First-principles data

- KLuHfSe4 [P2/m]: r²SCAN ρ_calc 5.52 g/cc, formation energy with respect to competing phases -8 meV/atom, cohesive energy 4.90 eV/atom